Computed values

Task: estimate the DFT-PBEsol result for Zr₂N in #136 (remark: without LO-TO splitting).
Answer: ω_max(Γ) 554 cm^-1

Task: estimate the DFT-r2SCAN result for CoCuGa₂ in #119 (remark: without LO-TO splitting).
Answer: ω_max(Γ) 238 cm^-1